Computed values

* aluminium arsenide in No. 216, relaxed (111)[11-2] shear, constant hydrostatic P = 4 GPa, stress and strain measured from the pressurized state: r2SCAN meta-GGA Al-As bond length (most elongated bond of this type) under a shear strain of 17.5% 2.435 Å, Al-As bond length (most elongated bond of this type) under a shear strain of 21% 2.442 Å, Al-As bond length (most elongated bond of this type) under a shear strain of 24.5% 2.448 Å, Al-As bond length (most elongated bond of this type) under a shear strain of 28% 2.456 Å, Al-As bond length (most elongated bond of this type) under a shear strain of 31.5% 2.464 Å, Al-As bond length (most elongated bond of this type) under a shear strain of 35% 2.471 Å